Calculated properties

Cu5Sn in Cmmm, orthorhombic, (100) facet, film thickness 7.6 Å by r2SCAN -> WF 4.44 eV
magnesium silicide in Pnma, orthorhombic, (010) facet, film thickness 8.3 Å by LDA -> WF 3.88 eV